alpha-quartz SiO2, N_O–B_Si center, charge 0, spin 1, about C1 symmetry, nucleus: Si with 3 O at 1.59 to 1.60 Å and 1 N at 1.78 Å, 1.78 Å from the atom with the most spin by HSE06 (remark: the ground state is unsure; HSE06, which gave the structure, may spread the hole too far; the isotropic part lacks core polarization) -> isotropic ²⁹Si hyperfine coupling a 25.5 MHz, axial ²⁹Si hyperfine coupling b (A∥ = a + 2b) -0.80 MHz
CHOH(ads) → HCO(ads) + H(ads) on Si-terminated NbSi2(10-12) by RPBE//rev-vdW-DF2 (remark: not checked against measurements; the surface itself rearranges) -> reaction energy (each species adsorbed separately) -0.63 eV